Calculated properties

When the Ge-Si pair (Ge(Zr)–Si(Zr)) in monoclinic ZrO2 (charge 0, atom: O with 1 Si at 1.67 Å and 2 Zr at 2.34 to 2.38 Å, 1.7 Å from the defect) is calculated with DFT-r2SCAN, the ground-state q_Bader(O) is -1.51 e and the Bader charge difference Δq of O (defective minus pristine crystal) is -0.15 e. We ran DFT-r2SCAN on the Al-Ta pair (Al(Hf)–Ta(Hf)) in ordered Hf0.5Zr0.5O2 in #7 (0 charge state, polar o-phase, Hf and Zr ordered on alternate (001) planes) and found that its net Bader charge of one oxygen atom located 3.7 Å from the center of the defect, for the higher-valued of 2 kinds of site there is -1.27 e, its q_Bader(Zr) for one atom 4.5 Å from the defect center is 2.67 e and its q_Bader(Zr) for one atom 5.0 Å from the defect center is 2.68 e.